Calculated properties

Crystal, Theory, Remark, Log10 of the desorption rate constant in s⁻¹ (200 °C), Log10 of the desorption rate constant in s⁻¹ (300 °C), Log10 of the desorption rate constant in s⁻¹ (400 °C)
CF2O on Mo(110), detailed balance with unit sticking on rev-vdW-DF2, "this method missed its lab check on binding energies; some starts fell apart, so it may be short-lived", 1.8, 4.4, 6.1